Simulation summary

r2SCAN+rVV10 gives HfZrSn2Se8 in #5 (remark: doubtful: it includes the strain energy of another functional's geometry) a ZrSnSe4–HfSnSe4 mixing energy (I-4 endmembers as reference) of 0.011 meV atom⁻¹.